DFT results

Task: estimate the r2SCAN result for trigonal GaNi₃Zn₂ in P3̄m1, no. 164.
Answer: resistivity times mean free path along worst axis 7.50 ×10⁻¹⁶ Ω m²